Simulation summary

[rev-vdW-DF2 with HSE06 band edges] InAl7N8 in #8, Mo_In, chemically ordered alloy, elemental reservoirs (Δμi = 0 for all species) (remark: not checked against measurements): defect formation energy at mid-gap = 0.64 eV, equilibrium charge state for a mid-gap Fermi level = 1 e
[r²SCAN + defect scattering theory] Al3Hf in #139, Vac_Hf, D0_22 structure (remark: not checked against measurements): Δρ0,avg/c in the dilute limit = 37.5 μΩ cm per at.%, dilute-limit defect resistivity per at.% for current along a = 33.4 μΩ cm per at.%, dilute-limit defect resistivity per at.% for current along c = 45.6 μΩ cm per at.%
[r²SCAN+rVV10 on rescaled r²SCAN geometries] palladium in #225, O_i diffusion (remark: the same calculation in r2SCAN missed its lab check on diffusivities; run without spin, though r2SCAN would give the crystal moments): migration energy for three-dimensional diffusion excluding zero-point energy = 0.78 eV, Em for 3D diffusion (incl. r2SCAN ZPE) = 0.75 eV
[r²SCAN+rVV10] bare Pt(111), reaction Ru(chd)(CO)3 → Ru(chd)(CO)2* + CO* (Ru(chd)(CO)3 = tricarbonyl(1,3-cyclohexadiene)ruthenium), 1.07 nm² cell (remark: its electronic state is in doubt): Bader charge on the reacting Pt atom in the transition state = 0.07 e, Bader charge on the reacting Ru atom in the transition state = 0.73 e, Bader charge on the reacting C atom in the transition state = 0.95 e
[LAK + defect scattering theory] Mo3Al in #223, H_i (remark: not checked against measurements): specific residual resistivity (dilute limit) = 1.59 μΩ cm per at.%
[HSE06] elemental silicon-I, C_i, charge -1, spin 1/2, about Cs symmetry, nucleus: Si with 4 Si at 2.33 to 2.36 Å, 5.49 Å from the atom with the most spin, mean of 2 alike: N↑ − N↓ in the atom's Voronoi cell = 0.009 electrons, atomic s spin population ρs (PAW sphere) = 0.002 electrons, p-projected spin magnetization within the atom's PAW sphere = 0.003 electrons
[transition-state theory on r²SCAN+rVV10] non-crystalline SiO2 with 4.1 surface OH groups per square nanometer, reaction O-H* + HfCp(NMe2)3 → O-Hf(C5H5)(NMe2)2* + HNMe2 (HfCp(NMe2)3 = (cyclopentadienyl)tris(dimethylamido)hafnium) at a full inhibitor layer of 2,2,6,6-tetramethyl-3,5-heptanedione (enol) (bound by Hthd + OH* → C11H19O2* + H2O; 1.4 per nm²), 1.45 nm² surface unit cell, gas-phase pressure of 10 Pa (remark: not checked against measurements; one patch of a glass that a learned potential made; the reference layer relaxed to a lower form; the slab has a lower form; with estimated vibrations): Arrhenius activation energy of the surface reaction starting from the adsorbed state at 250 °C = 1.37 eV, log10(A / s⁻¹) for the reaction from the adsorbed state at 250 °C = 9.6, log k (base 10, k in s⁻¹) for the surface reaction from the adsorbed state at 250 °C = -3.7, log10 of the reverse rate constant in s⁻¹ at 250 °C = 9.1, log10 of the reaction probability per surface collision at 250 °C = -15.4
[LAK + defect scattering theory] CoSi2 in Fm-3m, interstitial Pt (remark: not checked against measurements): specific residual resistivity (dilute limit) = 7.00 μΩ cm per at.%